compound	symmetry	case	theory	1D u_rms (Ca, 298 K, PBEsol) [Å]
CaGe3Mg4	P4/mmm, tetragonal	element: Ca	PBEsol, harmonic	0.140